Calculated properties

Calculations on one N2 molecule in Al2SiO5 (amorphous) (lowest-energy site in one cell, centered 2.39 Å from the nearest atom of the pristine glass, shortest contact N–Al 2.24 Å) with r2SCAN on r2SCAN+rVV10 geometries (remark: not checked against measurements; a learned potential made the glass; bonds of the glass change) yield an incorporation energy relative to the isolated gas species (negative if bound) of 0.40 eV. With RPBE on rescaled r2SCAN geometries, we obtain for the bound F–vacancy pair, with the vacancy on the Al site, in intermetallic TiAl3 (I4/mmm) (lowest-energy Al site, F coordinated by 2 Ti and 2 Al, vacancy formation energy included, F from HF releasing H2, Al referenced to the pure element) (remark: not checked against measurements) a solution energy without ZPE correction of 2.29 eV and a solution energy including r2SCAN zero-point energy of 2.22 eV. Calculations on Ru interstitial in a-LaAlO3 (charge state 0, ground-state site in each structural model, averaged over models) with r2SCAN meta-GGA (remark: not checked against measurements; a learned potential made the glass) yield a formation energy in the Ru-rich limit (bulk Ru reference) of 3.48 eV and an E_sol (ref. free Ru atom) of -2.79 eV. Calculations on Al interstitial in a-SiO2 (+3 charge state, Fermi level at the middle of the gap, averaged over supercells using the most stable site in each) with PBEsol on r2SCAN geometries (remark: not checked against measurements; a learned potential made the glass) yield a formation energy in the Al-rich limit (bulk Al reference) of 3.69 eV and an E_sol (ref. free Al atom) of -0.12 eV. With r2SCAN+rVV10 on rescaled r2SCAN geometries, we obtain for P_i in intermetallic Al3Sc (Pm-3m) (lowest-energy site, P coordinated by 5 Al and 4 Sc, host Al pushed off lattice sites, P from PH3 with H2 released) (remark: not checked against measurements) a solution energy without ZPE correction of 1.74 eV and a solution energy including r2SCAN zero-point energy of 1.55 eV. Calculations on one Ar atom in Al3O3N (amorphous) (lowest-energy site in one cell, centered 2.08 Å from the nearest atom of the pristine glass, shortest contact Ar–Al 2.39 Å) with r2SCAN on r2SCAN+rVV10 geometries (remark: not checked against measurements; a learned potential made the glass) yield an incorporation energy relative to the isolated gas species (negative if bound) of 2.54 eV. With r2SCAN meta-GGA, we obtain for W_i in Ti2CN (I41/amd) (chemically ordered alloy) (remark: not checked against measurements; it pushes an atom of Ti off its site) a W defect formation energy (reference: elemental bulk W) of 10.73 eV. Calculations on Rh interstitial in a-Ru50Ti50 (seeded in the largest open-volume sites and relaxed, site-averaged) with PBEsol on r2SCAN geometries (remark: not checked against measurements; a learned potential made the glass) yield a formation energy in the Rh-rich limit (bulk Rh reference) of -0.85 eV and a saddle-point solution energy of the lowest-barrier hop vs. bulk Rh of 0.47 eV. With RPBE on r2SCAN geometries, we obtain for Pd_Al in intermetallic NiAl (Pm-3m) (remark: not checked against measurements) a defect formation energy of dissolved Pd, chemical potentials fixed by bulk Pd and bulk Al of 0.84 eV. With RPBE on r2SCAN geometries, we obtain for Pt on Al's site in CuAl2 (I4/mcm) (remark: not checked against measurements) a defect formation energy of dissolved Pt, chemical potentials fixed by bulk Pt and bulk Al of -0.73 eV. With r2SCAN+rVV10, we obtain for one He atom in hydrogenated amorphous silicon carbon nitride (SiCN:H) with 21 at.% H (model composition Si46N32C26H28) (lowest-energy site in one cell, centered 2.37 Å from the nearest atom of the pristine glass, shortest contact He–H 2.39 Å) (remark: not checked against measurements; the glass is a bond-switching model) an incorporation energy relative to the isolated gas species (negative if bound) of -0.01 eV and a zero-point vibrational energy (ZPVE) correction to the solution energy of 0.02 eV. Calculations on Ag_Ti in titanium aluminum carbide Ti2AlC (P63/mmc) with optB86b-vdW on r2SCAN geometries (remark: not checked against measurements) yield a defect formation energy of dissolved Ag, chemical potentials fixed by bulk Ag and bulk Ti of 3.55 eV. With RPBE on rescaled r2SCAN geometries, we obtain for interstitial B in Pt (Fm-3m) (most stable site, B next to 6 Pt, B taken from B2H6 with release of H2) (remark: the same calculation in r2SCAN missed its lab check on heats of solution; run without spin, though r2SCAN would give the crystal moments) a solution energy without ZPE correction of -0.29 eV and a solution energy including r2SCAN zero-point energy of -0.61 eV. With PBEsol on rescaled RPBE geometries, we obtain for H_i in Ni (Fm-3m) (ferromagnetic, most stable site, H taken from H2 gas) a solution energy without ZPE correction of -0.11 eV and a heat of solution with the ZPE correction calculated in RPBE of -0.09 eV. With r2SCAN meta-GGA, we obtain for Ru_Si in nickel silicide NiSi (Pnma) (chemical-potential range limited by precipitation of the pure elements or by vacancies forming spontaneously, without other compounds as competing phases) (remark: not checked against measurements) a Ru impurity formation energy in the Ni-rich limit, referenced to bulk Ru of 1.54 eV and a Ru impurity formation energy in the Si-rich limit, referenced to bulk Ru of 2.48 eV. Calculations on F_i in Mo (Im-3m) (energetically favored site, fluorine surrounded by 4 Mo, supplied by HF decomposition giving off H2) with RPBE on rescaled r2SCAN geometries (remark: not checked against measurements) yield a solution energy without ZPE correction of 4.68 eV and a solution energy including r2SCAN zero-point energy of 4.66 eV.